Simulation summary

Ce3OsI3 (cerium osmium iodide) (P2_1/m) / r²SCAN+rVV10 / V/N 34.9 A^3/atom
intermetallic Sc5TiCo6 (Cmmm) / r2SCAN / V/N 15.1 A^3/atom
Sr2NiCu3Sb4 (strontium nickel copper antimonide) (P-4m2) / r2SCAN / absorptive part of the interband relative permittivity at 0.5 eV 86 / absorptive part of the interband relative permittivity at 0.75 eV 44 / absorptive part of the interband relative permittivity at 1 eV 16 / absorptive part of the interband relative permittivity at 1.25 eV 8.3 / absorptive part of the interband relative permittivity at 1.5 eV 7.0 / absorptive part of the interband relative permittivity at 2 eV 6.2
TlPrMo2O8 (P4/nnc) / r2SCAN / electric field gradient Vzz at O -2.43 ×10²¹ V/m² / (Vxx − Vyy)/Vzz at the O site 0.92 / magnitude of the O quadrupole coupling constant 1.51 MHz / highest O NQR frequency 0.404 MHz